Simulation summary

crystal & symmetry & theory & remark & heat of formation [eV atom⁻¹] \\
\hline
YHS$_2$ & Pmn2$_1$, orthorhombic & rVV10 & - & -1.49 \\
Sc$_4$AsSb$_2$Bi & P2/m, monoclinic & DFT (LDA) & doubtful: it includes the strain energy of another functional's geometry & -1.01 \\
beryllium cadmium selenide BeCd$_3$Se$_4$ & P$\bar{4}$3m, cubic & DFT-r2SCAN & - & -0.77 \\
cadmium hafnium nitride CdHf$_3$N$_4$ & Pm$\bar{3}$m, cubic & DFT-r2SCAN & - & -1.34 \\
intermetallic AgCu$_5$ & Cmmm, orthorhombic & DFT-r2SCAN & - & 0.07 \\
NbTa$_2$C$_2$Si & I4mm, tetragonal & WC & doubtful: it includes the strain energy of another functional's geometry & -0.36 \\
YFeSi & P4/nmm & DFT-r2SCAN & - & -0.51 \\
CuYOS & P4/nmm, tetragonal & DFT-PBEsol & - & -2.12 \\